Crystal & System & Method & Retarding force on the leaving fragment at 15.54 fs [eV/Å] & Retarding force on the leaving fragment at 34.06 fs [eV/Å] & Retarding force on the leaving fragment at 53.74 fs [eV/Å] & Retarding force on the leaving fragment at 77.72 fs [eV/Å] & Retarding force on the leaving fragment at 107.72 fs [eV/Å] & Retarding force on the leaving fragment at 137.72 fs [eV/Å] \\
\hline
initially clean monoclinic HfO2(-111) with 5.3 S per nm² substituted for O & recoil ejection of HfS3 from the surface, kick along the outward normal to the group HfS3 as a whole with ligands that it shared with its neighbours, which has 3 Hf-O and 5 S-Hf bonds to the surface and whose Hf lies 1.44 Å below the highest atom, 1.31 nm² cell at 0 K, one trajectory after a recoil of 17.5 eV, the departing fragment being the kicked atoms with any ligands that hung on them, less any that have broken away & r²SCAN molecular dynamics & 8.45 & 7.90 & 6.18 & 2.56 & 0.65 & 3.01 \\